{"formula": "clean (111) surface of iridium", "case": "surface Ir atom (bonded to H and 9 Ir, and to Si of the adsorbate; 0.2 Å above the adsorbate-free surface's top heavy atom; one of 3 alike) beside reacted SiH3(NMe2) (split into C2H6NSi (on Ir) and 3 × H (on Ir)), adsorption density 0.98 nm⁻²", "xc": "RPBE ΔSCF on r2SCAN+rVV10 geometries", "remark": "its lab check passed, but had no case like this; other products may be lower", "Ir 4f7/2 XPS peak position on a Fermi-referenced binding-energy scale calibrated with one measured line [eV]": 60.76, "ΔBE(Ir 4f7/2) vs. the substrate peak [eV]": -0.04}